Computed values

ordered Mg0.75Zn0.25O (space group Pm-3m) was studied in DFT-PBE (remark: doubtful: it includes the strain energy of another functional's geometry), where its energy relative to the Cmmm phase equals -2.10 meV atom⁻¹.